EuGeS3 (P-1) was studied in r2SCAN+rVV10 shifted to the HSE06 gap, where its long-wavelength index of refraction equals 2.47, its ε_∞ equals 6.08, its refractive index at a wavelength of 589 nm equals 2.98, its optical birefringence (λ → ∞) equals 0.066, its birefringence Δn at 589 nm equals 0.299 and its photon energy hν at the 1 per micron onset of direct absorption equals 1.88 eV. Na2Cu2PoO6 (C2/m) was studied in r2SCAN shifted to the HSE06 gap, where its long-wavelength index of refraction equals 2.04, its ε_∞ equals 4.16, its refractive index at a wavelength of 589 nm equals 2.18, its optical birefringence (λ → ∞) equals 0.406, its birefringence Δn at 589 nm equals 0.541 and its photon energy hν at the 1 per micron onset of direct absorption equals 2.58 eV. Fr3KCl4 (Cmmm) was studied in r2SCAN+rVV10 shifted to the HSE06 gap, where its long-wavelength index of refraction equals 1.60, its ε_∞ equals 2.57, its refractive index at a wavelength of 589 nm equals 1.62, its optical birefringence (λ → ∞) equals 0.001, its birefringence Δn at 589 nm equals 0.001 and its Abbe number V_d equals 47. Within r2SCAN+rVV10 shifted to the HSE06 gap, C30H22N2O2S4 (P-1) is found to have a long-wavelength index of refraction of 2.16, an ε_∞ of 4.65, a refractive index at a wavelength of 589 nm of 2.73, an optical birefringence (λ → ∞) of 0.708, a birefringence Δn at 589 nm of 2.056 and a photon energy hν at the 1 per micron onset of direct absorption of 1.21 eV.